Calculated properties

SrIr3Al2 (space group P6/mmm, #191) | r2SCAN meta-GGA | Fermi-level density of states g(EF) in the presence of SOC 0.63 per eV per atom
HfCu2Au (space group Pmmn) | r2SCAN meta-GGA | Fermi-level density of states g(EF) in the presence of SOC 0.49 per eV per atom
MnZr4Te8 (space group C2/m) | r2SCAN+rVV10 | Fermi-level density of states g(EF) in the presence of SOC 0.35 per eV per atom
MgSn2Bi (space group P21/m, #11) | r2SCAN+rVV10 | Fermi-level density of states g(EF) in the presence of SOC 0.34 per eV per atom
Hf4O (space group R-3, #148) | r2SCAN meta-GGA | Fermi-level density of states g(EF) in the presence of SOC 0.25 per eV per atom | E_coh (SOC) 6.57 eV atom⁻¹
PtAu5 (space group Cmmm) | r2SCAN meta-GGA | Fermi-level density of states g(EF) in the presence of SOC 0.33 per eV per atom
La4Bi3Te (space group I4/mmm, #139) | r2SCAN+rVV10 | Fermi-level density of states g(EF) in the presence of SOC 0.31 per eV per atom
Zr2V6Sb9 (space group P4/nmm) | r2SCAN meta-GGA | Fermi-level density of states g(EF) in the presence of SOC 0.54 per eV per atom
La4GeTe2Se (space group P2/m) | r2SCAN+rVV10 | Fermi-level density of states g(EF) in the presence of SOC 0.44 per eV per atom
Bi2Cu2ScO4Se2 (space group I4/mmm, #139) | r2SCAN+rVV10 | Fermi-level density of states g(EF) in the presence of SOC 0.19 per eV per atom
Ba2Ag5Sn3 (space group Ibam, #72) | r2SCAN meta-GGA | Fermi-level density of states g(EF) in the presence of SOC 0.43 per eV per atom
Eu3ThAl8 (space group R3m, #160) | r2SCAN meta-GGA | Fermi-level density of states g(EF) in the presence of SOC 0.61 per eV per atom
Ca2Au3Ga5 (space group Ibam, #72) | r2SCAN meta-GGA | Fermi-level density of states g(EF) in the presence of SOC 0.38 per eV per atom
Hf2Ti5In5 (space group C2/m, #12) | r2SCAN meta-GGA | Fermi-level density of states g(EF) in the presence of SOC 0.50 per eV per atom
Sc3AsTe (space group P21/m, #11) | r2SCAN meta-GGA | Fermi-level density of states g(EF) in the presence of SOC 0.54 per eV per atom
RhIr2Al8 (space group Immm, #71) | r2SCAN meta-GGA | Fermi-level density of states g(EF) in the presence of SOC 0.21 per eV per atom | E_coh (SOC) 4.94 eV atom⁻¹
Ba2Zn4In3Sn (space group P-4m2, #115) | r2SCAN meta-GGA | Fermi-level density of states g(EF) in the presence of SOC 0.43 per eV per atom
La4IrS3 (space group Cmmm, #65) | r2SCAN+rVV10 | Fermi-level density of states g(EF) in the presence of SOC 0.61 per eV per atom | E_coh (SOC) 6.07 eV atom⁻¹
Ga4SnBi (space group F-43m, #216) | r2SCAN meta-GGA | Fermi-level density of states g(EF) in the presence of SOC 0.46 per eV per atom
GdPtGe (space group Pnma, #62) | r2SCAN meta-GGA | Fermi-level density of states g(EF) in the presence of SOC 0.44 per eV per atom
Fe2Ni9Sb (space group P4/mmm, #123) | r2SCAN meta-GGA | Fermi-level density of states g(EF) in the presence of SOC 0.55 per eV per atom
YSbTe (space group I4/mmm, #139) | r2SCAN+rVV10 | Fermi-level density of states g(EF) in the presence of SOC 0.13 per eV per atom
MgRuPtSn (space group Pmmm) | r2SCAN meta-GGA | Fermi-level density of states g(EF) in the presence of SOC 0.33 per eV per atom
Fr3Te2Se2 (space group P-1) | r2SCAN+rVV10 | Fermi-level density of states g(EF) in the presence of SOC 0.60 per eV per atom
V2Ni9Sn (space group P4/mmm) | r2SCAN meta-GGA | Fermi-level density of states g(EF) in the presence of SOC 0.69 per eV per atom
Sr2Au4AlSn3 (space group P-4m2) | r2SCAN meta-GGA | Fermi-level density of states g(EF) in the presence of SOC 0.37 per eV per atom
MnPd6Sn (space group P4/mmm, #123) | r2SCAN meta-GGA | Fermi-level density of states g(EF) in the presence of SOC 0.61 per eV per atom
Y2PdSn3 (space group Cm, #8) | r2SCAN meta-GGA | Fermi-level density of states g(EF) in the presence of SOC 0.59 per eV per atom
PdPtZn2 (space group Fm-3m, #225) | r2SCAN meta-GGA | Fermi-level density of states g(EF) in the presence of SOC 0.36 per eV per atom
HfZrPdCu (space group Amm2, #38) | r2SCAN meta-GGA | Fermi-level density of states g(EF) in the presence of SOC 0.71 per eV per atom
ScAu2In2 (space group Pmmn, #59) | r2SCAN meta-GGA | Fermi-level density of states g(EF) in the presence of SOC 0.27 per eV per atom
LaPt2Zn4 (space group P42/mnm, #136) | r2SCAN meta-GGA | Fermi-level density of states g(EF) in the presence of SOC 0.40 per eV per atom | E_coh (SOC) 3.58 eV atom⁻¹